First-principles data

1. alpha-aluminium oxide, C-C pair (C(Al)–C(Al)), charge +3, spin 1/2, about C1 symmetry, nucleus: Al with 5 O at 1.82 to 1.99 Å, 1.99 Å from the atom with the most spin: r²SCAN on HSE06 geometries ²⁷Al quadrupolar coupling constant 7.65 MHz, local spin population from Voronoi analysis -0.006 electrons
2. wurtzite aluminum nitride, Zn-Zr pair (Zn(Al)–Zr(Al)), charge -1, spin 1/2, about Cs symmetry, nucleus: Al with 4 N at 1.86 to 1.91 Å, 3.32 Å from the atom with the most spin, mean of 2 alike: r²SCAN on HSE06 geometries ²⁷Al quadrupolar coupling constant -3.29 MHz, local spin population from Voronoi analysis 0.011 electrons